First-principles data

Crystal	System	Theory	Remark	Result
the reaction CH3OH* → CH3O* + H* on Ru(0001) precovered with 1.9 (Cp) per nm²	1.59 nm² cell	RPBE//rev-vdW-DF2	any barrier to entering the layer is left out	transition-state energy relative to the gas-phase reactant 0.75 eV
Si2H6* → 2 SiH3* on Br-precovered Mo(321) (6.3 Br/nm²)	1.11 nm² surface supercell	r²SCAN+rVV10//rev-vdW-DF2	the same calculation in rev-vdW-DF2 missed its lab check on clean surfaces' barriers; the barrier may be far too high, as the path may not begin at the reactant's lowest pose; the layer rearranges into a higher form than its reference, and a lower one may exist; only an estimate, as no saddle converged	transition-state energy relative to the gas-phase reactant -0.44 eV
CH3CH2I(ads) → CH2CH2I(ads) + H(ads) on Ir(111) at a PF3 precoverage of 2.9 nm⁻²	1.03 nm² surface supercell	optB88-vdW//rev-vdW-DF2	the same calculation in rev-vdW-DF2 missed its lab check on clean surfaces' barriers; any barrier to entering the layer is left out	transition-state energy relative to the gas-phase reactant -0.13 eV
reaction Rh(EtCp)(chd)* → Rh(cyclo[CH2CHCHCHCHCH])(EtCp)* + H* on Rh(211) precovered with 1.1 (EtCp) per nm²	1.78 nm² cell, chd: 1,3-cyclohexadiene	r²SCAN+rVV10//rev-vdW-DF2	the same calculation in rev-vdW-DF2 missed its lab check on clean surfaces' barriers; the slab's lower magnetic state isn't used	transition-state energy relative to the gas-phase reactant -3.23 eV; ΔΔE_TS (covered − clean, each vs. gas phase) 0.45 eV